Simulation summary

r²SCAN gives CdGePAs in R3m a mean density of states in a window of roughly ±0.2 eV centred on EF of 0.152 states/eV per atom and a mean carrier speed at the Fermi energy of 3.557 10⁵ m/s.
r²SCAN+rVV10 gives Zr2AuZn in Pmm2 a mean density of states in a window of roughly ±0.2 eV centred on EF of 0.915 states/eV per atom and a mean carrier speed at the Fermi energy of 2.889 10⁵ m/s.
r²SCAN predicts that TiHf3Mo2C3 in P3m1 has a mean density of states in a window of roughly ±0.2 eV centred on EF of 0.829 states/eV per atom.
HSE06 gives Mo2PtRh in P4/mmm a mean density of states in a window of roughly ±0.2 eV centred on EF of 0.495 states/eV per atom and a mean carrier speed at the Fermi energy of 6.011 10⁵ m/s.
PBEsol gives SrMg2Zn2Ga2 in R-3m a mean density of states in a window of roughly ±0.2 eV centred on EF of 0.273 states/eV per atom, an arithmetic mean of the Voigt and Reuss shear moduli of 39.91 GPa, an E_VRH of 94.85 GPa, a C11 of 125.5 GPa, a C12 of 30.79 GPa and a C13 of 19.17 GPa.
HSE06 predicts that NbCr7 in I4/mmm has a mean density of states in a window of roughly ±0.2 eV centred on EF of 0.447 states/eV per atom.
TM predicts that ordered Sn0.5Ge0.5 in P6_3mc (remark: doubtful: the cell isn't fully relaxed) has a mean density of states in a window of roughly ±0.2 eV centred on EF of 0.027 states/eV per atom.
LAK predicts that Ca2PdIn in P4/mmm has a mean density of states in a window of roughly ±0.2 eV centred on EF of 0.414 states/eV per atom.
HSE06 gives Nb7W in I4/mmm a mean density of states in a window of roughly ±0.2 eV centred on EF of 1.005 states/eV per atom.
rSCAN gives Ti2Sn in I4/mmm a mean density of states in a window of roughly ±0.2 eV centred on EF of 1.069 states/eV per atom and a mean carrier speed at the Fermi energy of 1.876 10⁵ m/s.
LDA gives TaNbVN3 in Cm a mean density of states in a window of roughly ±0.2 eV centred on EF of 0.148 states/eV per atom.
PBEsol+SOC predicts that Fe2Co in Fd-3m (with the lattice vectors of Fe2Pd) has a mean density of states in a window of roughly ±0.2 eV centred on EF of 1.391 states/eV per atom, a max. atomic spin moment ms of 2.075 μB and a largest single-atom μ_orb (magnitude) of 0.166 μB.